Computed values

[PET-MAD-S 1.6 (machine-learned potential)] LaIrIn5 (P4/mmm): volume = 24 Å³/atom
[LAK] ordered MoS1.5Se0.5 (P3m1) (remark: doubtful): electron band mass = 0.58 m₀
[PBEsol] Nb4Ir3P8 (P-4m2) (remark: doubtful: it includes the strain energy of another functional's geometry): ΔHf = -0.5 eV per atom
[LDA] ordered Ta0.5Nb0.5Al3 (C2/m): N(E) within ~0.2 eV of EF = 0.141 states/eV per atom
[PBE] PbSnSTe (C2/m): ΔHf = -0.4 eV per atom
[PET-OMat-S (machine-learned potential)] LiScCo4Se8 (F-43m): Hill shear modulus = 6.35 GPa, E_VRH = 18.50 GPa, stiffness matrix element C11 = 73.94 GPa, stiffness matrix element C12 = 68.00 GPa, stiffness matrix element C44 = 10.51 GPa, Poisson's ratio (Voigt–Reuss–Hill average) = 0.456
[PBEsol] Na5InS4 (P2_1/m), -0.75% equibiaxial strain in (010): theoretical minimum direct energy gap = 1.961 eV
[PBE] NbW2MoSe8 (P3m1): theoretical energy gap = 0.0 eV
[r2SCAN] LaLuAl2O6 (P4/mmm), P = 2.5 GPa (remark: doubtful): direction-averaged hole mass mh (harmonic mean) = 0.866 m₀
[LDA] BeY3PS4 (P-43m): direction-averaged hole mass mh (harmonic mean) = 1.023 m₀
[SevenNet-0 (machine-learned potential)] yttrium trialuminide (YAl3) (Fm-3m): volume = 19 Å³/atom
[PBEsol] Cr2VTe4 (C2/m): N(E) within ~0.2 eV of EF = 0.602 states/eV per atom, spin polarization near the Fermi level = 28.85 %, maximum spin magnetic moment on a single atom = 2.933 μ_B